| Crystal | Case | Theory | Isotropic ¹¹B hyperfine coupling constant [MHz] | ¹¹B anisotropic hyperfine constant b (A∥ = a + 2b) [MHz] | Nuclear quadrupole coupling constant of ¹¹B [MHz] | Voronoi spin population of the atom [electrons] |
|---|---|---|---|---|---|---|
| hexagonal boron nitride | vacancy on the B sublattice adjacent to a vacancy on the N sublattice, at the measured lattice, charge -1, spin 1/2, about C2v symmetry, nucleus: B with 3 N at 1.44 to 1.47 Å, 2.87 Å from the atom with the most spin, mean of 2 alike | PBEsol on HSE06 geometries | -1.07 | 0.69 | 3.35 | -0.002 |